First-principles data

Within ωB97X-D3(BJ), the gas-phase abstraction Ni(acac)2 + H → Ni(CH3C(O)CHC(CH2)O)(acac) + H2 (acac: acetylacetonate) (remark: a ground state's spin is unsure) is found to have an activation entropy at 298 K and 1 bar (from separated reactants, quartet path) of -98.1 J/(mol K) and a zero-point contribution to the activation enthalpy (from separated reactants, quartet path) of -6.7 kJ/mol.

Within ωB97X-D3(BJ), the gas-phase protolysis AlH(CH3)2 + CH3OH → AlH(CH3O)(CH3) + CH4 is found to have an activation entropy ΔS‡ at 298 K and 1 bar for the singlet pathway from isolated reactants of -166.1 J/(mol K) and a zero-point energy of the singlet transition state relative to the separated reactants of -1.2 kJ mol⁻¹.

Within ωB97X-D3(BJ), the homogeneous gas reaction WBr5 + CH3 → WBr4 + CH3Br (abstraction route) is found to have a standard entropy of activation at 298 K (p° = 1 bar) on the triplet surface with respect to infinitely separated reactants of -119.8 J/(mol K) and a change in zero-point energy on going from the free reactants to the triplet transition state of 6.2 kJ mol⁻¹.

Within ωB97X-D3(BJ), gas-phase ligand exchange between SiHCl3 and AlCl3 to form SiCl4 and AlHCl2 is found to have an activation entropy ΔS‡ at 298 K and 1 bar for the singlet pathway from isolated reactants of -167.6 J/(mol K) and a zero-point energy of the singlet transition state relative to the separated reactants of 3.3 kJ mol⁻¹.

Within ωB97X-D3(BJ), the formation of VOCl2 and HCl from VOCl3 and a free H atom via gas-phase abstraction is found to have a doublet TS entropy relative to isolated reactants (T = 298 K, p = 1 bar) of -73.1 J/(mol K) and a ΔE_ZPE (doublet TS minus separated reactants) of 1.9 kJ mol⁻¹.

Within ωB97X-D3(BJ), the gas-phase oxidative addition Ir(CH2CHCH2)(CO)2 + HCl → IrH(CH2CHCH2)Cl(CO)2 is found to have an activation entropy ΔS‡ at 298 K and 1 bar for the singlet pathway from isolated reactants of -145.2 J/(mol K) and a zero-point energy of the singlet transition state relative to the separated reactants of 1.6 kJ mol⁻¹.

Within ωB97X-D3(BJ), the gas-phase reaction WF6 + cyclo[NHSiH2NHSiH2] → W(cyclo[NSiH2NHSiH2])F5 + HF (second reactant: a molecular model of a silazane ring of two Si; surface modeled: silicon nitride) (remark: a structure keeps a stray imaginary mode) is found to have an activation entropy ΔS‡ at 298 K and 1 bar for the singlet pathway from isolated reactants of -165.5 J/(mol K) and a zero-point energy of the singlet transition state relative to the separated reactants of 0.9 kJ mol⁻¹.

Within ωB97X-D3(BJ), the gas-phase silylation Ti(N(CH3)2)3Cp + Si2H6 → Ti(N(CH3)2)2(SiH3)Cp + SiH3N(CH3)2 is found to have an activation entropy ΔS‡ at 298 K and 1 bar for the singlet pathway from isolated reactants of -243.8 J/(mol K) and a zero-point energy of the singlet transition state relative to the separated reactants of 22.5 kJ mol⁻¹.

the gas-phase oxidative addition Mo(CH2CHCH2)Cp(CO) + HCl → MoH(CH2CHCH2)CpCl(CO) was studied in ωB97X-D3(BJ), where its activation entropy ΔS‡ at 298 K and 1 bar for the singlet pathway from isolated reactants equals -142.6 J/(mol K) and its zero-point energy of the singlet transition state relative to the separated reactants equals 4.9 kJ mol⁻¹.

gas-phase protolytic ligand exchange between MoCl5 and HN(CH3)2 forming Mo(N(CH3)2)Cl4 and HCl was studied in ωB97X-D3(BJ), where its doublet TS entropy relative to isolated reactants (T = 298 K, p = 1 bar) equals -180.7 J/(mol K) and its ΔE_ZPE (doublet TS minus separated reactants) equals -9.4 kJ mol⁻¹.

Within ωB97X-D3(BJ), the gas-phase abstraction Ru(dmpd)2 + CH3 → Ru(CH3C(CH2)CHC(CH2)CH2)(dmpd) + CH4 (dmpd: 2,4-dimethylpentadienyl) is found to have a doublet TS entropy relative to isolated reactants (T = 298 K, p = 1 bar) of -127.0 J/(mol K) and a ΔE_ZPE (doublet TS minus separated reactants) of -3.7 kJ mol⁻¹.

Within ωB97X-D3(BJ), the gas-phase reaction of RhCl(CO)2 with CH3OH giving the oxidative-addition product RhH(CH3O)Cl(CO)2 is found to have an activation entropy ΔS‡ at 298 K and 1 bar for the singlet pathway from isolated reactants of -171.9 J/(mol K) and a zero-point energy of the singlet transition state relative to the separated reactants of -5.7 kJ mol⁻¹.